DFT results

NbCrCaSrO6 (Pc) / r2SCAN+U (remark: without scattering by spins) / κL along a at 600 K (BTE, r2SCAN+U) 2.67 W/m-K / b-axis κL at 600 K from the phonon BTE with r2SCAN+U 2.60 W/m-K / phonon thermal conductivity in the c direction at 600 K from the BTE with r2SCAN+U force constants 2.66 W/m-K / lattice thermal conductivity along the most conductive direction at 600 K (BTE, r2SCAN+U) 2.68 W/m-K / directionally averaged isotopically pure lattice thermal conductivity κ_lat at 600 K from the Boltzmann transport equation with r²SCAN+U 2.65 W/m-K
SnCs2Te4 (Pnma) / hybrid DFT (HSE06) / computed VBM–CBM gap 1.20 eV